We ran r²SCAN+rVV10 on the reaction Ru(tmm)(CO)3 → Ru(tmm)(CO)2* + CO* (Ru(tmm)(CO)3 = tricarbonyl(trimethylenemethane)ruthenium) at a full inhibitor layer of butylphosphonic acid (bound by BuPO3H2 → PC4H10O3* + ½ H2; 5.4 per nm²) on W(110) (clean surface) (lateral cell area: 1.48 nm²) (remark: not checked against measurements; from a constrained structure, not a true saddle; the inhibitors move aside, over an unknown barrier) and found that its transition-state energy relative to the separated reactants is 7.82 eV, its ΔE‡ (from the adsorbed state) is 8.31 eV and its ΔE_TS, inhibited minus uninhibited surface, each at its best site is 13.55 eV.
When dissociative electron attachment to gas-phase SiH3(CF3) producing SiH3⁻ and CF3 is calculated with CCSD(T)//ωB97X-D3(BJ) (remark: not checked against measurements), the thermodynamic threshold energy at 0 K is 2.27 eV.
When an O atom (bonded to 1 In and 2 Zn; 3.38 Å from the defect) at interstitial H (charge -1; as a hydroxyl; nearest metals Zn at 2.4 Å, In at 2.7 Å, Ga at 3.0 Å, Zn at 3.4 Å and Zn at 4.0 Å) in amorphous InGaZnO4 of low density (4.75 g/cm³) is calculated with r²SCAN (remark: such values missed their lab check; a learned potential made the glass; metals trap two of the electrons, and in HSE06 such forms are almost never as stable as charge +1; includes a lasting rearrangement of the glass), the ¹⁷O QCC (C_Q) is 5.01 MHz and the electric-field-gradient (EFG) asymmetry η is 0.32.
When an In atom (bonded to 6 O; 3.50 Å from the defect) at interstitial H (charge +1; as a hydroxyl; nearest metals Zn at 2.3 Å, In at 2.6 Å, In at 2.7 Å, In at 2.9 Å and In at 2.9 Å) in non-crystalline In–Ga–Zn oxide with [In]:[Ga]:[Zn] = 2:1:1 is calculated with LAK on r²SCAN geometries (remark: such values missed their lab check, which had only other elements; a learned potential made the glass), the ¹¹⁵In quadrupolar coupling constant C_Q is 268 MHz.